Computed values

r2SCAN+rVV10 shifted to the HSE06 gap run on Rb2Pd3Se4 [Fddd, no. 70] finished: calculated onset–gap separation (E_onset − E_gap) = 0.22 eV, direct-transition absorption onset at α = 10 × 10⁴ cm⁻¹ = 2.18 eV, direct-transition absorption coefficient α(589 nm) = 9.4 per μm, photovoltaic efficiency limit of a 0.5 μm film from direct optical transitions = 22.6 %
r2SCAN shifted to the HSE06 gap run on Ca2InS4 [P-1, no. 2] finished: calculated onset–gap separation (E_onset − E_gap) = 0.13 eV, direct-transition absorption onset at α = 10 × 10⁴ cm⁻¹ = 3.19 eV, direct-transition absorption coefficient α(589 nm) = 0.00 per μm, photovoltaic efficiency limit of a 0.5 μm film from direct optical transitions = 6.5 %
r2SCAN+rVV10 shifted to the HSE06 gap run on AsP3 [Pm, no. 6] finished: calculated onset–gap separation (E_onset − E_gap) = 0.11 eV, direct-transition absorption onset at α = 10 × 10⁴ cm⁻¹ = 2.01 eV, direct-transition absorption coefficient α(589 nm) = 10 per μm, photovoltaic efficiency limit of a 0.5 μm film from direct optical transitions = 9.5 %
r2SCAN shifted to the HSE06 gap run on LiSrN [Pnma] finished: calculated onset–gap separation (E_onset − E_gap) = 0.52 eV, direct-transition absorption onset at α = 10 × 10⁴ cm⁻¹ = 2.94 eV, direct-transition absorption coefficient α(589 nm) = 0.49 per μm, photovoltaic efficiency limit of a 0.5 μm film from direct optical transitions = 13.9 %
r2SCAN+rVV10 shifted to the HSE06 gap run on Cs2TiTeS2 [Cmcm, no. 63] finished: calculated onset–gap separation (E_onset − E_gap) = 0.37 eV, direct-transition absorption onset at α = 10 × 10⁴ cm⁻¹ = 2.26 eV, direct-transition absorption coefficient α(589 nm) = 0.28 per μm, photovoltaic efficiency limit of a 0.5 μm film from direct optical transitions = 16.7 %
r2SCAN shifted to the HSE06 gap run on Sr6Ga2RuO12 [C2/m, no. 12] finished: calculated onset–gap separation (E_onset − E_gap) = 0.05 eV, direct-transition absorption onset at α = 10 × 10⁴ cm⁻¹ = 1.17 eV, direct-transition absorption coefficient α(589 nm) = 11 per μm, photovoltaic efficiency limit of a 0.5 μm film from direct optical transitions = 27.5 %
r2SCAN+rVV10 shifted to the HSE06 gap run on Rb2TcI4Cl2 [C2/m, no. 12] finished: calculated onset–gap separation (E_onset − E_gap) = 0.27 eV, direct-transition absorption onset at α = 10 × 10⁴ cm⁻¹ = 2.36 eV, direct-transition absorption coefficient α(589 nm) = 0.22 per μm, photovoltaic efficiency limit of a 0.5 μm film from direct optical transitions = 16.9 %
r2SCAN shifted to the HSE06 gap run on Ho5YN6 [C2/m, no. 12] (remark: 4f levels left out) finished: calculated onset–gap separation (E_onset − E_gap) = 0.46 eV, direct-transition absorption onset at α = 10 × 10⁴ cm⁻¹ = 1.48 eV, direct-transition absorption coefficient α(589 nm) = 20 per μm, photovoltaic efficiency limit of a 0.5 μm film from direct optical transitions = 19.3 %